Simulation summary

beta-trisilicon tetranitride, carbon–vacancy complex (C_N–V_N), charge -1, spin 1/2, on the N site with 3 Si at a mean 1.73 Å and the N site with 3 Si at a mean 1.74 Å, about Cs symmetry, nucleus: N with 3 Si at 1.72 to 1.77 Å, 4.22 Å from the atom with the most spin, mean of 2 alike / DD-PBE0 on HSE06 geometries / isotropic ¹⁴N hyperfine coupling a: 8.56 MHz / axial ¹⁴N hyperfine coupling b (A∥ = a + 2b): 1.22 MHz / quadrupole coupling eQVzz/h of ¹⁴N: -2.37 MHz / net spin on the atom (in its Voronoi cell): 0.025 electrons
wurtzite GaN [P63mc], O on N's site next to interstitial F, charge +1, spin 1/2, about C1 symmetry, nucleus: N with 4 Ga at 1.93 to 1.96 Å, 2.77 Å from the atom with the most spin / HSE06 (remark: this charge is never the stable one) / isotropic ¹⁴N hyperfine coupling a: 12.4 MHz / axial ¹⁴N hyperfine coupling b (A∥ = a + 2b): 3.95 MHz / quadrupole coupling eQVzz/h of ¹⁴N: 0.23 MHz / field-gradient asymmetry η: 0.01 / net spin on the atom (in its Voronoi cell): 0.071 electrons / net s spin on the atom (in its PAW sphere): 0.005 electrons